Simulation summary

According to r²SCAN, an O atom (of a hydroxyl; neighbours Zn at 2.01 Å (which has 4 O), Zn at 2.06 Å (5 O), In at 2.45 Å (6 O); H at 0.975 Å; 0.98 Å from the defect) at interstitial H (charge -1; as a hydroxyl; nearest metals Ga at 2.4 Å, Zn at 2.5 Å, Zn at 2.5 Å, In at 2.6 Å and In at 3.1 Å) in amorphous InGaZnO4 with a low mass density of 5.24 g cm⁻³ (remark: such values missed their lab check; a learned potential made the glass; metals trap two of the electrons, and in HSE06 such forms are almost never as stable as charge +1; includes a lasting rearrangement of the glass) has a ¹⁷O quadrupolar coupling constant C_Q of -6.03 MHz and an asymmetry ηQ of the quadrupole coupling tensor of 0.01.